| crystal | symmetry | system | theory | remark | DOS within ~0.2 eV of EF [states/eV per atom] |
|---|---|---|---|---|---|
| tetragonal intermetallic PtNi3Al4(100) surface | I4/mmm, no. 139 | 6.2 Å thick film | HSE06 | doubtful | 0.334 |
| rhombohedral intermetallic BaPd2Au(10-10) surface | R-3m, no. 166 | 8.0 Å thick film | LDA | - | 0.488 |
| trigonal Ti2TaC2N(10-10) surface | P-3m1, no. 164 | 8.0 Å thick film | WC | - | 0.440 |
| yttrium aluminum silicide YAlSi | - | (110)-oriented slab, ~7 Å thick, indexed on the ordered crystal's axes, outermost Al replaced by In | r2SCAN | - | 0.436 |